{"compound": "PSTb", "space_group": "Pnma", "method": "r²SCAN", "RMS atomic displacement (Tb, a axis, 298 K) [Å]": 0.070, "rms displacement u_rms of Tb along [010] at T = 298 K [Å]": 0.068, "rms vibrational amplitude of terbium in the c direction at 298 K [Å]": 0.079, "RMS atomic displacement (P, a axis, 298 K) [Å]": 0.083, "rms displacement u_rms of P along [010] at T = 298 K [Å]": 0.081, "rms vibrational amplitude of phosphorus in the c direction at 298 K [Å]": 0.081}